Computed values

With r2SCAN+rVV10, we obtain for the reaction Y-O-H* + SiH3(NiPr2) → Y-O-SiH3* + HNiPr2 (next cycle's ligand exchange; following O-H* + YCp3 → O-Y(C5H5)2* + CpH and then O-Y(C5H5)2* + H2O → O-Y(C5H5)(OH)* + CpH and then O-Y(C5H5)(OH)* + H2O → O-Y(OH)2* + CpH; the grafted Y is bonded to three O and one OH of the surface) on low-cristobalite SiO$_2$(101) carrying 4.9 single (Q³) SiOH groups per 100 Å² (1.63 nm² cell) (remark: this method missed its lab check on barriers; a barrierless path may exist; a surface group had already gained or lost an atom, unlike in the equation; the reference surface relaxed to a lower form; the starting fragment isn't quite the equation's) an energy barrier relative to the adsorbed reactants of 0.55 eV, an energy of the activated complex with the isolated reactants taken as zero of -0.37 eV, a backward activation energy from the adsorbed product complex of 1.06 eV and an overall ΔE‡ including the desorption step (greatest rise from any state to any that follows it) of 0.55 eV.